DFT results

Formula  Space group  Case  Theory  Remark  Result
zircon-type HfSiO4  -  complex of a F substitutional on O and a Hf monovacancy, most stable configuration of each charge state  DFT-HSE06  not checked against measurements  variation in defect formation energy with Fermi level at the top of the valence band, charge state -1, isotropic volume change of -1.5% 88 meV; variation in defect formation energy with Fermi level at the top of the valence band, charge state -1, isotropic volume change of +1.5% -142 meV; formation energy at -2% (001) biaxial strain relative to the unstrained crystal, charge state -1, Fermi level at the valence band maximum -85 meV; formation energy at +2% (001) biaxial strain relative to the unstrained crystal, charge state -1, Fermi level at the valence band maximum -248 meV; formation enthalpy change of the defect in charge state -1 with uniaxial loading along [100] to -1% strain, preferred orientation, Fermi energy at the valence-band edge -62 meV; formation enthalpy change of the defect in charge state -1 with uniaxial loading along [100] to +1% strain, preferred orientation, Fermi energy at the valence-band edge -100 meV
monoclinic HfO2  P21/c  B on Hf's site, in its lowest form at each charge  DFT-HSE06  the supercell may bias an open shell's anisotropy; not checked against measurements  formation energy change ΔE_form of the defect in charge state 0 for a -1.5% hydrostatic change in cell volume 42 meV; formation energy change ΔE_form of the defect in charge state 0 for a +1.5% hydrostatic change in cell volume -45 meV; strain-induced shift in formation energy under -2% in-plane biaxial strain on (001), charge state q = 0 -81 meV; strain-induced shift in formation energy under +2% in-plane biaxial strain on (001), charge state q = 0 -58 meV; change in defect formation energy at -1% strain under uniaxial stress along [100], charge state 0 19 meV; change in defect formation energy at +1% strain under uniaxial stress along [100], charge state 0 -26 meV
θ-CuAl2  -  P substitutional on Cu  DFT-PBEsol  not checked against measurements  ΔEf at a hydrostatic volume change ΔV/V0 = -1.5% 38 meV; ΔEf at a hydrostatic volume change ΔV/V0 = +1.5% -38 meV; change in defect formation energy at -2% biaxial strain in the (001) plane -5 meV; change in defect formation energy at +2% biaxial strain in the (001) plane 47 meV; ΔEf at -1% strain under uniaxial stress along [100] -4 meV; ΔEf at +1% strain under uniaxial stress along [100] 12 meV
α-Al2O3  R-3c  complex of a N substitutional on O and an Al monovacancy, most stable configuration of each charge state  DFT-HSE06  the supercell may bias an open shell's anisotropy; not checked against measurements  variation in defect formation energy with Fermi level at the top of the valence band, charge state -1, isotropic volume change of -1.5% 90 meV; variation in defect formation energy with Fermi level at the top of the valence band, charge state -1, isotropic volume change of +1.5% -105 meV; formation energy at -2% (001) biaxial strain relative to the unstrained crystal, charge state -1, Fermi level at the valence band maximum 114 meV; formation energy at +2% (001) biaxial strain relative to the unstrained crystal, charge state -1, Fermi level at the valence band maximum -474 meV; formation enthalpy change of the defect in charge state -1 with uniaxial loading along [100] to -1% strain, preferred orientation, Fermi energy at the valence-band edge -33 meV; formation enthalpy change of the defect in charge state -1 with uniaxial loading along [100] to +1% strain, preferred orientation, Fermi energy at the valence-band edge -113 meV
anatase TiO2  -  complex of an Al substitutional on Ti and H in an interstitial position, most stable configuration of each charge state  DFT-HSE06  not checked against measurements  formation energy change ΔE_form of the defect in charge state 0 for a -1.5% hydrostatic change in cell volume -32 meV; formation energy change ΔE_form of the defect in charge state 0 for a +1.5% hydrostatic change in cell volume 25 meV; strain-induced shift in formation energy under -2% in-plane biaxial strain on (001), charge state q = 0 -2 meV; strain-induced shift in formation energy under +2% in-plane biaxial strain on (001), charge state q = 0 -41 meV; formation energy at -1% strain under [100] uniaxial stress relative to the unstrained crystal, charge state 0, energetically most favourable orientation -4 meV; formation energy at +1% strain under [100] uniaxial stress relative to the unstrained crystal, charge state 0, energetically most favourable orientation -12 meV
Rh  Fm-3m  vanadium (V, which isn't a vacancy) on Rh's site  DFT-PBEsol  this method missed its lab check  ΔEf at a hydrostatic volume change ΔV/V0 = -1.5% -27 meV; ΔEf at a hydrostatic volume change ΔV/V0 = +1.5% 24 meV; change in defect formation energy at -2% biaxial strain in the (111) plane -62 meV; change in defect formation energy at +2% biaxial strain in the (111) plane 37 meV; ΔEf at -1% strain under uniaxial stress along [100] -8 meV; ΔEf at +1% strain under uniaxial stress along [100] 5 meV
cubic C  Fd-3m  substitutional Na dopant, most stable configuration of each charge state  DFT-HSE06  the spin is unsure  variation in defect formation energy with Fermi level at the top of the valence band, charge state -1, isotropic volume change of -1.5% 468 meV; variation in defect formation energy with Fermi level at the top of the valence band, charge state -1, isotropic volume change of +1.5% -462 meV; change in defect formation energy at -2% biaxial strain in the (001) plane, most favorable orientation, charge state -1, Fermi level at the VBM 859 meV; change in defect formation energy at +2% biaxial strain in the (001) plane, most favorable orientation, charge state -1, Fermi level at the VBM -1433 meV; formation enthalpy change of the defect in charge state -1 with uniaxial loading along [110] to -1% strain, preferred orientation, Fermi energy at the valence-band edge 190 meV; formation enthalpy change of the defect in charge state -1 with uniaxial loading along [110] to +1% strain, preferred orientation, Fermi energy at the valence-band edge -362 meV
zinc-blende Si0.5Ge0.5  -  complex of O in an interstitial position and O in an interstitial position, ordered alloy, lowest-energy configuration for each charge state  DFT-HSE06  not checked against measurements  formation energy change ΔE_form of the defect in charge state 0 for a -1.5% hydrostatic change in cell volume 166 meV; formation energy change ΔE_form of the defect in charge state 0 for a +1.5% hydrostatic change in cell volume -164 meV; formation energy relative to the unstrained crystal at -2% biaxial strain in the (001) plane, most stable orientation, defect charge 0 278 meV; formation energy relative to the unstrained crystal at +2% biaxial strain in the (001) plane, most stable orientation, defect charge 0 -285 meV; formation energy at -1% strain under [110] uniaxial stress relative to the unstrained crystal, charge state 0, energetically most favourable orientation 7 meV; formation energy at +1% strain under [110] uniaxial stress relative to the unstrained crystal, charge state 0, energetically most favourable orientation -131 meV
Cu  -  substitutional Ga dopant  DFT-PBEsol  this method missed its lab check  ΔEf at a hydrostatic volume change ΔV/V0 = -1.5% 46 meV; ΔEf at a hydrostatic volume change ΔV/V0 = +1.5% -44 meV; change in defect formation energy at -2% biaxial strain in the (111) plane 68 meV; change in defect formation energy at +2% biaxial strain in the (111) plane -87 meV; ΔEf at -1% strain under uniaxial stress along [100] 2 meV; ΔEf at +1% strain under uniaxial stress along [100] -8 meV
quartz (SiO2)  P3221  Fe in an interstitial position, most stable configuration of each charge state  DFT-HSE06  the supercell may bias an open shell's anisotropy; not checked against measurements  variation in defect formation energy with Fermi level at the top of the valence band, charge state +1, isotropic volume change of -1.5% 36 meV; variation in defect formation energy with Fermi level at the top of the valence band, charge state +1, isotropic volume change of +1.5% -30 meV; formation energy at -2% (001) biaxial strain relative to the unstrained crystal, charge state +1, Fermi level at the valence band maximum 117 meV; formation energy at +2% (001) biaxial strain relative to the unstrained crystal, charge state +1, Fermi level at the valence band maximum -77 meV; formation enthalpy change of the defect in charge state +1 with uniaxial loading along [100] to -1% strain, preferred orientation, Fermi energy at the valence-band edge 17 meV; formation enthalpy change of the defect in charge state +1 with uniaxial loading along [100] to +1% strain, preferred orientation, Fermi energy at the valence-band edge -28 meV
3C-SiC  F-43m  carbon divacancy, most stable configuration of each charge state  DFT-HSE06  not checked against measurements  variation in defect formation energy with Fermi level at the top of the valence band, charge state +2, isotropic volume change of -1.5% -64 meV; variation in defect formation energy with Fermi level at the top of the valence band, charge state +2, isotropic volume change of +1.5% 42 meV; change in defect formation energy at -2% biaxial strain in the (001) plane, most favorable orientation, charge state +2, Fermi level at the VBM -148 meV; change in defect formation energy at +2% biaxial strain in the (001) plane, most favorable orientation, charge state +2, Fermi level at the VBM 244 meV; formation enthalpy change of the defect in charge state +2 with uniaxial loading along [110] to -1% strain, preferred orientation, Fermi energy at the valence-band edge -14 meV; formation enthalpy change of the defect in charge state +2 with uniaxial loading along [110] to +1% strain, preferred orientation, Fermi energy at the valence-band edge -46 meV
Al  -  substitutional Ir dopant  DFT-PBEsol  this method missed its lab check  ΔEf at a hydrostatic volume change ΔV/V0 = -1.5% -76 meV; ΔEf at a hydrostatic volume change ΔV/V0 = +1.5% 78 meV; change in defect formation energy at -2% biaxial strain in the (111) plane -94 meV; change in defect formation energy at +2% biaxial strain in the (111) plane 116 meV; ΔEf at -1% strain under uniaxial stress along [100] -10 meV; ΔEf at +1% strain under uniaxial stress along [100] 22 meV
Si  -  complex of a substitutional Ga dopant and H in an interstitial position, most stable configuration of each charge state  DFT-HSE06  -  formation energy change ΔE_form of the defect in charge state 0 for a -1.5% hydrostatic change in cell volume 107 meV; formation energy change ΔE_form of the defect in charge state 0 for a +1.5% hydrostatic change in cell volume -108 meV; formation energy relative to the unstrained crystal at -2% biaxial strain in the (001) plane, most stable orientation, defect charge 0 154 meV; formation energy relative to the unstrained crystal at +2% biaxial strain in the (001) plane, most stable orientation, defect charge 0 -197 meV; formation energy at -1% strain under [110] uniaxial stress relative to the unstrained crystal, charge state 0, energetically most favourable orientation 32 meV; formation energy at +1% strain under [110] uniaxial stress relative to the unstrained crystal, charge state 0, energetically most favourable orientation -59 meV
ZnO  -  complex of a Na substitutional on Zn and an O monovacancy, most stable configuration of each charge state  DFT-HSE06  not checked against measurements  variation in defect formation energy with Fermi level at the top of the valence band, charge state -1, isotropic volume change of -1.5% -48 meV; variation in defect formation energy with Fermi level at the top of the valence band, charge state -1, isotropic volume change of +1.5% 30 meV; formation energy at -2% (001) biaxial strain relative to the unstrained crystal, charge state -1, Fermi level at the valence band maximum -64 meV; formation energy at +2% (001) biaxial strain relative to the unstrained crystal, charge state -1, Fermi level at the valence band maximum 7 meV; formation enthalpy change of the defect in charge state -1 with uniaxial loading along [100] to -1% strain, preferred orientation, Fermi energy at the valence-band edge -44 meV; formation enthalpy change of the defect in charge state -1 with uniaxial loading along [100] to +1% strain, preferred orientation, Fermi energy at the valence-band edge -22 meV
TiN  -  Sb substitutional on Ti  DFT-PBEsol  not checked against measurements  ΔEf at a hydrostatic volume change ΔV/V0 = -1.5% 239 meV; ΔEf at a hydrostatic volume change ΔV/V0 = +1.5% -238 meV; change in defect formation energy at -2% biaxial strain in the (001) plane 509 meV; change in defect formation energy at +2% biaxial strain in the (001) plane -505 meV; ΔEf at -1% strain under uniaxial stress along [100] 106 meV; ΔEf at +1% strain under uniaxial stress along [100] -106 meV
GaP  -  complex of a Mg substitutional on Ga and H in an interstitial position, most stable configuration of each charge state  DFT-HSE06  not checked against measurements  formation energy change ΔE_form of the defect in charge state 0 for a -1.5% hydrostatic change in cell volume 127 meV; formation energy change ΔE_form of the defect in charge state 0 for a +1.5% hydrostatic change in cell volume -125 meV; formation energy at +1% strain under [110] uniaxial stress relative to the unstrained crystal, charge state 0, energetically most favourable orientation -50 meV
Si2N2O  Cmc21  Ti on Si's site, in its lowest form at each charge  DFT-HSE06  the supercell may bias an open shell's anisotropy; not checked against measurements  variation in defect formation energy with Fermi level at the top of the valence band, charge state -1, isotropic volume change of -1.5% 172 meV; variation in defect formation energy with Fermi level at the top of the valence band, charge state -1, isotropic volume change of +1.5% -183 meV; formation energy at -2% (001) biaxial strain relative to the unstrained crystal, charge state -1, Fermi level at the valence band maximum 405 meV; formation energy at +2% (001) biaxial strain relative to the unstrained crystal, charge state -1, Fermi level at the valence band maximum -504 meV; formation energy relative to the unstrained crystal at -1% strain under [100] uniaxial stress, charge -1, Fermi energy at the valence band edge 122 meV; formation energy relative to the unstrained crystal at +1% strain under [100] uniaxial stress, charge -1, Fermi energy at the valence band edge -134 meV
HfZrO4  Pc  C on O's site next to Si on Hf's site, an ordered alloy, in its lowest form at each charge  DFT-HSE06  not checked against measurements  variation in defect formation energy with Fermi level at the top of the valence band, charge state +2, isotropic volume change of -1.5% -50 meV; variation in defect formation energy with Fermi level at the top of the valence band, charge state +2, isotropic volume change of +1.5% 15 meV; formation energy at -2% (001) biaxial strain relative to the unstrained crystal, charge state +2, Fermi level at the valence band maximum -340 meV; formation energy relative to the unstrained crystal at -1% strain under [100] uniaxial stress, charge +2, Fermi energy at the valence band edge 9 meV; formation energy relative to the unstrained crystal at +1% strain under [100] uniaxial stress, charge +2, Fermi energy at the valence band edge -28 meV
InGaZnO4  P2/m  N on O's site next to a vacancy of O, with its cations ordered, in its lowest form at each charge  DFT-HSE06  the pair may not be bound; the supercell may bias an open shell's anisotropy; it may have changed its form; not checked against measurements  variation in defect formation energy with Fermi level at the top of the valence band, charge state +2, isotropic volume change of -1.5% 132 meV
Ge  -  Cu in an interstitial position, most stable configuration of each charge state  DFT-HSE06  -  variation in defect formation energy with Fermi level at the top of the valence band, charge state +1, isotropic volume change of -1.5% 65 meV; variation in defect formation energy with Fermi level at the top of the valence band, charge state +1, isotropic volume change of +1.5% -61 meV; formation energy at -2% (001) biaxial strain relative to the unstrained crystal, charge state +1, Fermi level at the valence band maximum 210 meV; formation energy at +2% (001) biaxial strain relative to the unstrained crystal, charge state +1, Fermi level at the valence band maximum 66 meV; formation energy relative to the unstrained crystal at -1% strain under [110] uniaxial stress, charge +1, Fermi energy at the valence band edge 94 meV; formation energy relative to the unstrained crystal at +1% strain under [110] uniaxial stress, charge +1, Fermi energy at the valence band edge 16 meV
monoclinic ZrO2  -  complex of a Cl substitutional on O and a native O interstitial, most stable configuration of each charge state  DFT-HSE06  the supercell may bias an open shell's anisotropy; not checked against measurements  variation in defect formation energy with Fermi level at the top of the valence band, charge state -2, isotropic volume change of -1.5% 196 meV; variation in defect formation energy with Fermi level at the top of the valence band, charge state -2, isotropic volume change of +1.5% -153 meV; formation energy at -2% (001) biaxial strain relative to the unstrained crystal, charge state -2, Fermi level at the valence band maximum 531 meV; formation energy at +2% (001) biaxial strain relative to the unstrained crystal, charge state -2, Fermi level at the valence band maximum -316 meV; formation energy relative to the unstrained crystal at -1% strain under [100] uniaxial stress, charge -2, Fermi energy at the valence band edge 62 meV; formation energy relative to the unstrained crystal at +1% strain under [100] uniaxial stress, charge -2, Fermi energy at the valence band edge -52 meV
cubic BN  -  complex of an O substitutional on N and a N monovacancy, most stable configuration of each charge state  DFT-HSE06  the pair may not be bound; not checked against measurements  variation in defect formation energy with Fermi level at the top of the valence band, charge state +2, isotropic volume change of -1.5% -2 meV; variation in defect formation energy with Fermi level at the top of the valence band, charge state +2, isotropic volume change of +1.5% -9 meV; change in defect formation energy at -2% biaxial strain in the (001) plane, most favorable orientation, charge state +2, Fermi level at the VBM 149 meV; change in defect formation energy at +2% biaxial strain in the (001) plane, most favorable orientation, charge state +2, Fermi level at the VBM 291 meV; formation enthalpy change of the defect in charge state +2 with uniaxial loading along [110] to -1% strain, preferred orientation, Fermi energy at the valence-band edge 84 meV; formation enthalpy change of the defect in charge state +2 with uniaxial loading along [110] to +1% strain, preferred orientation, Fermi energy at the valence-band edge 70 meV
GaN  -  Li in an interstitial position, most stable configuration of each charge state  DFT-HSE06  not checked against measurements  variation in defect formation energy with Fermi level at the top of the valence band, charge state +1, isotropic volume change of -1.5% 92 meV; variation in defect formation energy with Fermi level at the top of the valence band, charge state +1, isotropic volume change of +1.5% -89 meV; formation energy at -2% (001) biaxial strain relative to the unstrained crystal, charge state +1, Fermi level at the valence band maximum 267 meV; formation energy at +2% (001) biaxial strain relative to the unstrained crystal, charge state +1, Fermi level at the valence band maximum -104 meV; formation energy relative to the unstrained crystal at -1% strain under [100] uniaxial stress, charge +1, Fermi energy at the valence band edge 81 meV; formation energy relative to the unstrained crystal at +1% strain under [100] uniaxial stress, charge +1, Fermi energy at the valence band edge -6 meV
GaAs  -  complex of an O substitutional on As and H in an interstitial position, most stable configuration of each charge state  DFT-HSE06  -  formation energy change ΔE_form of the defect in charge state 0 for a -1.5% hydrostatic change in cell volume -90 meV; formation energy change ΔE_form of the defect in charge state 0 for a +1.5% hydrostatic change in cell volume 84 meV; formation energy relative to the unstrained crystal at +2% biaxial strain in the (001) plane, most stable orientation, defect charge 0 101 meV; formation energy at -1% strain under [110] uniaxial stress relative to the unstrained crystal, charge state 0, energetically most favourable orientation -98 meV; formation energy at +1% strain under [110] uniaxial stress relative to the unstrained crystal, charge state 0, energetically most favourable orientation -37 meV
rock-salt TiC  -  Zn substitutional on Ti  DFT-PBEsol  not checked against measurements  ΔEf at a hydrostatic volume change ΔV/V0 = -1.5% 41 meV; ΔEf at a hydrostatic volume change ΔV/V0 = +1.5% -44 meV; change in defect formation energy at -2% biaxial strain in the (001) plane 18 meV; change in defect formation energy at +2% biaxial strain in the (001) plane -142 meV; ΔEf at -1% strain under uniaxial stress along [100] 8 meV; ΔEf at +1% strain under uniaxial stress along [100] -28 meV
Cu2O  Pn-3m  vacancy of Cu next to interstitial H, in its lowest form at each charge  DFT-HSE06  not checked against measurements  formation energy change ΔE_form of the defect in charge state 0 for a -1.5% hydrostatic change in cell volume -144 meV; formation energy change ΔE_form of the defect in charge state 0 for a +1.5% hydrostatic change in cell volume 93 meV; formation energy relative to the unstrained crystal at -2% biaxial strain in the (001) plane, most stable orientation, defect charge 0 -48 meV; formation energy relative to the unstrained crystal at +2% biaxial strain in the (001) plane, most stable orientation, defect charge 0 44 meV; formation energy at -1% strain under [110] uniaxial stress relative to the unstrained crystal, charge state 0, energetically most favourable orientation -16 meV; formation energy at +1% strain under [110] uniaxial stress relative to the unstrained crystal, charge state 0, energetically most favourable orientation 0 meV
MgO  -  Au substitutional on Mg, most stable configuration of each charge state  DFT-HSE06  the spin is unsure; the supercell may bias an open shell's anisotropy; not checked against measurements  variation in defect formation energy with Fermi level at the top of the valence band, charge state +1, isotropic volume change of -1.5% 119 meV; variation in defect formation energy with Fermi level at the top of the valence band, charge state +1, isotropic volume change of +1.5% -114 meV; change in defect formation energy at -2% biaxial strain in the (001) plane, most favorable orientation, charge state +1, Fermi level at the VBM 291 meV; change in defect formation energy at +2% biaxial strain in the (001) plane, most favorable orientation, charge state +1, Fermi level at the VBM -157 meV; formation enthalpy change of the defect in charge state +1 with uniaxial loading along [110] to -1% strain, preferred orientation, Fermi energy at the valence-band edge 84 meV; formation enthalpy change of the defect in charge state +1 with uniaxial loading along [110] to +1% strain, preferred orientation, Fermi energy at the valence-band edge -4 meV
AlN  -  Ti substitutional on Al, most stable configuration of each charge state  DFT-HSE06  not checked against measurements  variation in defect formation energy with Fermi level at the top of the valence band, charge state +1, isotropic volume change of -1.5% 55 meV; variation in defect formation energy with Fermi level at the top of the valence band, charge state +1, isotropic volume change of +1.5% -52 meV; formation energy at -2% (001) biaxial strain relative to the unstrained crystal, charge state +1, Fermi level at the valence band maximum -15 meV; formation energy at +2% (001) biaxial strain relative to the unstrained crystal, charge state +1, Fermi level at the valence band maximum 9 meV; formation enthalpy change of the defect in charge state +1 with uniaxial loading along [100] to -1% strain, preferred orientation, Fermi energy at the valence-band edge -8 meV; formation enthalpy change of the defect in charge state +1 with uniaxial loading along [100] to +1% strain, preferred orientation, Fermi energy at the valence-band edge 4 meV
fcc Ir  Fm-3m  Re on Ir's site  DFT-PBEsol  this method missed its lab check  ΔEf at a hydrostatic volume change ΔV/V0 = -1.5% 12 meV; ΔEf at a hydrostatic volume change ΔV/V0 = +1.5% -11 meV; change in defect formation energy at -2% biaxial strain in the (111) plane 28 meV; change in defect formation energy at +2% biaxial strain in the (111) plane -20 meV; ΔEf at -1% strain under uniaxial stress along [100] 3 meV; ΔEf at +1% strain under uniaxial stress along [100] -3 meV
alpha-MoSi2  -  Pt substitutional on Mo  DFT-PBEsol  not checked against measurements  ΔEf at a hydrostatic volume change ΔV/V0 = -1.5% 50 meV; ΔEf at a hydrostatic volume change ΔV/V0 = +1.5% -51 meV; change in defect formation energy at -2% biaxial strain in the (001) plane 164 meV; change in defect formation energy at +2% biaxial strain in the (001) plane -232 meV; ΔEf at -1% strain under uniaxial stress along [100] 25 meV; ΔEf at +1% strain under uniaxial stress along [100] -49 meV
B2 NiAl  -  Ti substitutional on Ni  DFT-PBEsol  not checked against measurements  ΔEf at a hydrostatic volume change ΔV/V0 = -1.5% 151 meV; ΔEf at a hydrostatic volume change ΔV/V0 = +1.5% -147 meV; change in defect formation energy at -2% biaxial strain in the (001) plane 54 meV; change in defect formation energy at +2% biaxial strain in the (001) plane -219 meV; ΔEf at -1% strain under uniaxial stress along [100] 12 meV; ΔEf at +1% strain under uniaxial stress along [100] -29 meV
β-Si3N4  P63/m  Mg on Si's site, in its lowest form at each charge  DFT-HSE06  not checked against measurements  variation in defect formation energy with Fermi level at the top of the valence band, charge state -2, isotropic volume change of -1.5% 243 meV; variation in defect formation energy with Fermi level at the top of the valence band, charge state -2, isotropic volume change of +1.5% -245 meV; formation energy at -2% (001) biaxial strain relative to the unstrained crystal, charge state -2, Fermi level at the valence band maximum 389 meV; formation energy at +2% (001) biaxial strain relative to the unstrained crystal, charge state -2, Fermi level at the valence band maximum -458 meV; formation enthalpy change of the defect in charge state -2 with uniaxial loading along [100] to -1% strain, preferred orientation, Fermi energy at the valence-band edge 13 meV; formation enthalpy change of the defect in charge state -2 with uniaxial loading along [100] to +1% strain, preferred orientation, Fermi energy at the valence-band edge -104 meV